Computed values

## Hf<sub>2</sub>CSn MAX phase (space group P6<sub>3</sub>/mmc), neutral O<sub>i</sub> defect, cell size N<sub>atoms</sub> = 32
DFT (PBE) results
average DOS within approximately ±0.4 eV of the Fermi level: 0.351 states/eV per atom

## (0001) trigonal YOF surface, film 18.8 angstroms in thickness
LAK results
remark: doubtful: it includes the strain energy of another functional's geometry
γ<sub>surf</sub>: 1.0 J/m2

## trigonal IrPt<sub>2</sub>Cu<sub>3</sub> (space group P3m1), Ga<sub>Pt</sub> defect (next to 6 Cu and 6 Pt), with 25% gallium
DFT (PBEsol) results
remark: doubtful
cell spin magnetic moment: 0.009 Bohr magnetons

## Cd4HgSSe4 (space group R3m)
PET-OMat-S (machine-learned potential) results
K<sub>0</sub>: 45 GPa